Formula & Symmetry & Case & Method & Remark & Result \\
\hline
Ta3VO10 & Pm & at 10 GPa & DFT-PBEsol & - & longest distance from V to its first shell of neighbours 2.003 Å; change in volume -4.432 % \\
MnVNP & Cc & -1.6% biaxial strain in the (001) plane & DFT-PBEsol & - & longest distance from V to its first shell of neighbours 2.105 Å; strain normal to the (001) plane 1.568 % \\
Zr$_2$TiVSi$_4$ & Pmm2 & - & DFT-r2SCAN & - & longest distance from V to its first shell of neighbours 2.545 Å \\
TaVO$_5$ & Pnma & -1.2% isotropic strain within the (001) plane & DFT-r2SCAN & - & longest distance from V to its first shell of neighbours 1.719 Å; strain normal to the (001) plane 1.438 % \\
Ta$_2$TiVC$_4$ & C2/m & uniaxial strain ε = +1% along [010] & DFT-PBEsol & - & longest distance from V to its first shell of neighbours 2.138 Å; mean transverse strain -0.230 % \\
WMo$_2$VS$_8$ & Pmm2 & +4.5% isotropic strain within the (001) plane & PBE+D3(BJ) & - & longest distance from V to its first shell of neighbours 2.371 Å; strain normal to the (001) plane -1.256 % \\
Li$_3$Co$_2$VO$_6$ & C2/m & uniaxial strain ε = -2% along [010] & DFT-PBEsol & - & longest distance from V to its first shell of neighbours 1.979 Å; mean transverse strain 0.509 % \\
ordered Na$_{0.5}$Li$_{0.5}$VSe$_2$ & P2/m & uniaxial strain ε = +0.75% along [001] & DFT-PBEsol & - & longest distance from V to its first shell of neighbours 2.600 Å; mean transverse strain -0.174 % \\
V$_2$W$_5$N$_7$ & Amm2 & - & DFT-PBE & - & longest distance from V to its first shell of neighbours 2.151 Å \\
VSnS$_4$ & P2/m & +0.75% isotropic strain within the (100) plane & PBE+D3(BJ) & not the ground state & longest distance from V to its first shell of neighbours 2.398 Å; strain normal to the (100) plane -0.727 % \\
HfVRe & Imma & uniaxial strain ε = +1% along [100] & DFT-PBEsol & - & longest distance from V to its first shell of neighbours 2.606 Å; mean transverse strain -0.308 % \\
W$_2$MoVS$_8$ & Pmm2 & -3% isotropic strain within the (010) plane & PBE+D3(BJ) & - & longest distance from V to its first shell of neighbours 2.346 Å; strain normal to the (010) plane 1.067 % \\
ZrVW & Imma & -0.5% isotropic strain within the (001) plane & DFT-PBE & - & longest distance from V to its first shell of neighbours 2.653 Å; strain normal to the (001) plane 0.638 % \\
TaVMoSi$_6$ & P2 & pressure: 1.5 GPa & DFT-PBE & - & longest distance from V to its first shell of neighbours 2.772 Å; change in volume -0.795 % \\
NbWV$_2$O$_8$ & Cmm2 & +1.2% isotropic strain within the (100) plane & DFT-PBEsol & - & longest distance from V to its first shell of neighbours 2.180 Å; strain normal to the (100) plane -0.568 % \\
AgBiV4O12 & P-1 & -1.5% uniaxial strain along [010] & DFT-PBE & - & longest distance from V to its first shell of neighbours 2.054 Å; mean transverse strain 0.595 % \\
TiVGe$_4$ & F222 & uniaxial strain ε = +1% along [010] & DFT-r2SCAN & - & longest distance from V to its first shell of neighbours 2.867 Å; mean transverse strain -0.107 % \\
HfVO$_4$ & Cmmm & uniaxial strain ε = +2.25% along [001] & DFT-PBEsol & - & longest distance from V to its first shell of neighbours 1.983 Å; mean transverse strain -0.825 % \\
ordered VW$_{0.5}$Mo$_{0.5}$S$_4$ & Pmm2 & +0.8% isotropic strain within the (010) plane & PBE+D3(BJ) & - & longest distance from V to its first shell of neighbours 2.369 Å \\
ScVGe4 & F222 & +0.5% biaxial strain in the (010) plane & DFT-PBE & - & longest distance from V to its first shell of neighbours 2.947 Å; strain normal to the (010) plane -0.165 % \\
VNbO4 & Cmmm & +3% uniaxial strain along [010] & DFT-PBE & - & longest distance from V to its first shell of neighbours 2.095 Å; mean transverse strain -0.431 % \\
Zr$_2$V$_3$W$_4$Mo & Cmm2 & uniaxial strain ε = +1% along [010] & DFT-r2SCAN & - & longest distance from V to its first shell of neighbours 3.139 Å; mean transverse strain -0.309 % \\